| compound | symmetry | case | functional | remark | result |
|---|---|---|---|---|---|
| MgCdTeSe | R3m | magnesium-site vacancy | r²SCAN+rVV10 with HSE06 band edges | further charges may be stable | transition level above valence band (-1/-2) 0.58 eV; transition level below conduction band (-1/-2) 1.25 eV |
| Hg$_3$Se$_2$Cl$_2$ | I2$_1$3 | native mercury interstitial | hybrid DFT (HSE06) | further charges may be stable | transition level above valence band (+2/0) 2.26 eV; transition level below conduction band (+2/0) 0.62 eV |
| zinc diselenite (ZnSe$_2$O$_5$) | Pbcn | carbon at the oxygen position, crystallographic site 4c, frac. coords. [0, 0.43, 0.25] | DD-RSH-CAM | - | transition level above valence band (+4/+3) 1.79 eV; transition level below conduction band (+4/+3) 3.82 eV; transition level above valence band (+1/0) 3.11 eV; transition level below conduction band (+1/0) 2.51 eV; transition level above valence band (0/-2) 3.33 eV; transition level below conduction band (0/-2) 2.28 eV |
| SrCu2O2 | I41/amd | La on Sr's site | DD-RSH-CAM | further charges may be stable | transition level above valence band (+1/-1) 3.81 eV; transition level below conduction band (+1/-1) 0.38 eV |